Compound	Symmetry	Case	expt.	Method	Result
CsK3Te2	P-4m2, No. 115	with the lattice vectors of CsK3Se2	-	r2SCAN+D3(BJ)	theoretical minimum vertical band gap 2.763 eV
HfZrGe2O8	Cm, No. 8	pressure: 10 GPa	-	DFT-HSE06	theoretical minimum vertical band gap 6.013 eV
HgSc4As4Se	R3m, No. 160	-	-	DFT-HSE06	theoretical minimum vertical band gap 2.203 eV
LiAgGa2Te4	I-4, No. 82	-	-	PBE0	theoretical minimum vertical band gap 2.489 eV
CsMg4SbBi2	P4/mmm, No. 123	-	-	DFT (LDA)	theoretical minimum vertical band gap 0.677 eV
SnS2	Fd-3m	-1.2% uniaxial strain along [001]	unstrained SnS2 (CdI2 type, P-3m1): smallest direct gap 2.88 eV (single crystal, forbidden direct transitions, optical absorption)	DFT-HSE06	theoretical minimum vertical band gap 2.178 eV; E(ε) − E(0) 0.551 meV atom⁻¹; uniaxial normal stress (compression negative) -0.611 GPa
MgAl2SnO6	P-3m1, No. 164	-	-	HSE06+D3(BJ)	theoretical minimum vertical band gap 1.600 eV
Sr4AsI5	C2/m, No. 12	-	-	DSH	theoretical minimum vertical band gap 3.638 eV